Crystal	Space group	System	Functional	Emission linewidth at 300 K for hole capture by the 0 charge state [eV]
Li2CN2	I4/mmm	interstitial N	r2SCAN with HSE06 band edges	0.84